First-principles data

compound  case  method  remark  result
reaction H2* + Cl* → HCl* + H* on Rh(111) precovered with 6.0 I per nm²  supercell area of 1.01 nm²  rev-vdW-DF2  this method missed its lab check on clean surfaces' barriers; DFT didn't follow the whole path  ΔE‡ from the separately adsorbed reactants 1.05 eV; reverse activation barrier from the separately adsorbed products 0.75 eV
reaction Ru(CH2CHCHCH2)(PhEt)* + O* → Ru(cyclo[C(CH2CH2)CHCHCHCHCH])(CH2CHCHCH2)* + OH* on Ru(10-15)  PhEt: ethylbenzene  optB88-vdW//rev-vdW-DF2  the same calculation in rev-vdW-DF2 missed its lab check; only an estimate, as no saddle converged; further bonds break past the saddle  ΔE‡ from the separately adsorbed reactants 1.86 eV
the reaction Al(CH3)2* + CuI* → Al(CH3)2I* + Cu* on Cu(111)  -  r²SCAN+rVV10//rev-vdW-DF2  the same calculation in rev-vdW-DF2 missed its lab check; the saddle is only one stage's, and another may be higher; DFT didn't follow the whole path  ΔE‡ from the separately adsorbed reactants 0.07 eV
ALD surface step NH₃* + O* → NH₂* + OH* on Mo(110) with 8.0 nm⁻² of preadsorbed O  supercell area of 1.12 nm²  RPBE//rev-vdW-DF2  -  ΔE‡ from the separately adsorbed reactants 1.17 eV; reverse activation barrier from the separately adsorbed products 0.69 eV; change in apparent activation energy relative to the clean surface, both measured from the gas phase 0.74 eV
the reaction Ir(Cp)* + O* → Ir(cyclo[CCHCHCHCH])* + OH* on Ir(211)  -  rev-vdW-DF2  this method missed its lab check  ΔE‡ from the separately adsorbed reactants 1.16 eV
*Ti(CH₃)(NH₂)Cl₃ + *H → *Ti(NH₂)Cl₃ + *CH₄ on the mixed N/Ti-terminated TiN(100) surface  -  optB88-vdW//rev-vdW-DF2  the same calculation in rev-vdW-DF2 missed its lab check  ΔE‡ from the separately adsorbed reactants 1.32 eV
reaction Ni(dmap)* + H* → Ni* + Hdmap* on Si-terminated NiSi2(111)  Hdmap: 1-dimethylamino-2-propanol, dmap: 1-dimethylamino-2-propoxide  RPBE//rev-vdW-DF2  the saddle is only one stage's, and another may be higher; DFT didn't follow the whole path  ΔE‡ from the separately adsorbed reactants 1.56 eV
reaction Ti(Cp)* + H* → Ti* + CpH* on Si-terminated C54-TiSi2(111)  -  rev-vdW-DF2  this method missed its lab check; only an estimate, as no saddle converged  ΔE‡ from the separately adsorbed reactants 2.58 eV
the reaction SiCH3* + H* → CH4* + Si* on Ni(111)  -  rev-vdW-DF2  this method missed its lab check  ΔE‡ from the separately adsorbed reactants 2.21 eV
reaction Co(tmeda)Cl2* + SiH3* → Co(tmeda)Cl* + SiH3Cl* on Si-terminated CoSi2(111)  tmeda: tetramethylethylenediamine  RPBE//rev-vdW-DF2  only an estimate, as no saddle converged  ΔE‡ from the separately adsorbed reactants 0.49 eV
reaction Ti(CH3CH(CH2)CH3)CpCl2* + H* → TiCpCl2* + CH3CH(CH3)CH3* on Al-terminated γ-TiAl(110)  -  r²SCAN+rVV10//rev-vdW-DF2  the same calculation in rev-vdW-DF2 missed its lab check; the barrier may be far too high, as the path may not begin at the reactant's lowest pose; the slab's lower magnetic state isn't used  ΔE‡ from the separately adsorbed reactants 1.46 eV
elementary step Ta(CH₃)₃Cl₂* + AlI₂* → Ta(CH₃)₃Cl* + AlClI₂* on Al-terminated Al₃Ta(110)  -  rev-vdW-DF2  this method missed its lab check; an adsorbed state has a lower form, perhaps behind a barrier; only an estimate, as no saddle converged  ΔE‡ from the separately adsorbed reactants 0.33 eV
the reaction Ni(tmeda)Cl* + AlH(CH3)2Cl* → Ni(tmeda)(CH3)Cl* + AlH(CH3)Cl* on Al/Ni-terminated NiAl(110)  tmeda: tetramethylethylenediamine  optB88-vdW//rev-vdW-DF2  the same calculation in rev-vdW-DF2 missed its lab check; only an estimate, as no saddle converged; further bonds break past the saddle  ΔE‡ from the separately adsorbed reactants 1.49 eV
H₂_ads + Br_ads -> HBr_ads + H_ads on Al₃Sc(111) (mixed Al/Sc-terminated)  -  r²SCAN+rVV10//rev-vdW-DF2  the same calculation in rev-vdW-DF2 missed its lab check  ΔE‡ from the separately adsorbed reactants 1.40 eV
reaction C₂H₂* + O* → CHC* + OH* on the Co(0001) surface  -  r²SCAN+rVV10//rev-vdW-DF2  the same calculation in rev-vdW-DF2 missed its lab check  ΔE‡ from the separately adsorbed reactants 1.37 eV